CuGa5O8 (#216) by DFT-LDA -> computed band gap 0.00 eV
Na3Li3H4At2 (C222) by EV93 -> computed band gap 3.59 eV
SrCaMgTe3 (#15) by GGA-PBEsol -> computed band gap 1.60 eV
B1 barium oxide, -0.5% (110) biaxial strain by DD-r2SCANH -> computed band gap 4.11 eV [measured: unstrained BaO (rocksalt, Fm-3m): band gap 4.0 eV]